At the RPA@r²SCAN level, TiRh2Pd (space group P4/mmm) shows a heat of formation of -0.6 eV/atom.

At the PET-MAD-S 1.6 (machine-learned potential) level, InGa2Al2As5 (space group Imm2) shows a heat of formation of -0.5 eV/atom.

At the MS0 level, Nb2GeC MAX phase (space group P63/mmc) (remark: doubtful: it includes the strain energy of another functional's geometry) shows a heat of formation of -0.6 eV/atom.

At the AM05 level, Sr2ScLaIr (space group P4/mmm) shows a heat of formation of 0.1 eV/atom.

At the hybrid DFT (HSE06) level, TaPt3 (space group Pm-3m) (remark: doubtful: it includes the strain energy of another functional's geometry) shows a heat of formation of -0.7 eV/atom.

At the DFT-LDA level, P2Te2O7 (space group C2/m) shows a heat of formation of -1.4 eV/atom.

According to SevenNet-l3i5+D3(BJ) (machine-learned potential), LuAuO (space group P4/nmm) has a heat of formation of -2.3 eV/atom.

According to optB88-vdW, Nb3Se2Te4 (space group P3m1) has a heat of formation of -0.6 eV/atom.

At the DFT (PBEsol) level, Hf2SnVO8 (space group Cmm2) shows a heat of formation of -2.7 eV/atom.

At the hybrid DFT (HSE06) level, Zr2PdNiZn2In2 (space group P-4m2) shows a heat of formation of -0.5 eV/atom.

At the vdW-DF-cx level, BaSr2S3 (space group P-3m1) (remark: doubtful: it includes the strain energy of another functional's geometry) shows a heat of formation of -2.4 eV/atom.

At the DFT (r2SCAN) level, Mg6PtIn2 (space group P-62m) shows a heat of formation of -0.4 eV/atom.